[hybrid DFT (HSE06)] CaGa2O4 (monocalcium gallate) (Fd-3m, #227), neutral Vac_Ga, 28-atom supercell: calculated widest gap near the Fermi level = 2.654 eV, calculated gap between filled and empty levels = 0.595 eV, net spin moment of the cell = 3 μB, largest spin moment on one atom = 0.525 μB
[r2SCAN+SOC] V3W3N4 (P4mm), (110) surface, 4.1 Å film (remark: doubtful: it includes the strain energy of another functional's geometry): surface energy = 1.61 J/m²
[mBEEF] IrSr3O6 (R-3, #148) (remark: not the ground state): largest spin moment on one atom = 1.600 μB
[DFT (r2SCAN)] Ta4Hf2C5 (C2/m, #12), B_C (next to 6 Hf), site fraction 1/15: lattice constant a = 6.023 Å, lattice constant b = 3.475 Å, lattice constant c = 14.21 Å, mean distance from the doped site to its 6 nearest neighbours = 2.399 Å, change in volume per atom = 0.768 %
[DFT-PBEsol] Sn4AuRb3(100) surface (Pmmn, #59), 7.1 Å thick film: ionization potential = 3.00 eV
[rVV10] FeCl4 (iron(IV) chloride) (Cmmm, #65), neutral Vac_Fe, 40-atom supercell: mean outward shift of the defect site's first shell of neighbours = 0.221 Å, largest shift of a host atom = 0.891 Å
[SOGGA] ordered CdS0.8Se0.2 (I-4, #82) (remark: doubtful: it includes the strain energy of another functional's geometry): formation energy = -0.56 eV per atom
[DFT (r2SCAN)] Lu3Se2S2 (P-1, #2): density of states within about 0.4 eV of the Fermi level = 0.222 states/eV per atom